Computed values

diamond cubic Si, boron–iron defect pair (B(Si)–Fe(i)), charge +1, spin 2, about Cs symmetry, nucleus: Si with 1 B at 2.10 Å and 3 Si at 2.39 Å, 4.27 Å from the atom with the most spin | r²SCAN on HSE06 geometries (remark: the isotropic part lacks core polarization) | isotropic hyperfine interaction with the ²⁹Si nucleus -10.6 MHz | A_dip(²⁹Si) (A∥ = A_iso + 2A_dip) -1.12 MHz